DFT results

Calculations on a (001) thin film of Y2GeSb (ca. 8 Å thick, in the ordered crystal's own setting) with GAM yield a WF of 3.53 eV.

With HSE06, we obtain for the (110) surface of Sc3RhGa2 (P4/mmm) (4.6 Å film) (remark: doubtful: it includes the strain energy of another functional's geometry) a surface formation energy of 1.41 J/m².

With HSE06, we obtain for a neutral vacancy on the arsenic sublattice (site 3 of 3) in Y6PAs5 (C2/m, No. 12) (36-site supercell) a density of electronic states g(E) within roughly 0.4 eV on either side of the Fermi level of 0.137 states/eV per atom.

Calculations on a boron atom occupying a zinc lattice site (site 2 of 3) in 6H-ZnS (substituted fraction x = 1/18) with r2SCAN yield an a-axis lattice constant of 3.802 angstrom, a length of lattice vector c of 18.43 angstrom, an avg. dopant–NN distance (4 neighbors) of 1.975 angstrom and a change in cell volume per atom of -1.775 %.

Calculations on Ba8CuGa2 (C2/m, No. 12) with r2SCAN+SOC yield a computed bandgap energy of 0.00 eV.

Calculations on In substituting for Sb in Sc3Hf2Sb3 (P63/mcm) (1 in 12) with r2SCAN yield a substitution energy of 1.13 eV.

Calculations on neutral interstitial oxygen in Rb2FeSe2O6 (R-3m, No. 166) (44 atoms per supercell, pure elements as reference) with r2SCAN yield a formation energy E_f of -0.46 eV.

With HSE06, we obtain for SrMg2Rh (R3m, No. 160) a density of electronic states g(E) within roughly 0.4 eV on either side of the Fermi level of 0.392 states/eV per atom.